Simulation summary

GaAlP2 in Ima2 | PBEsol | density: 3.244 g/cm³ | mean distance to the nearest neighbour: 2.361 Å | lattice constant a: 7.715 Å | lattice constant b: 7.715 Å | lattice constant c: 10.91 Å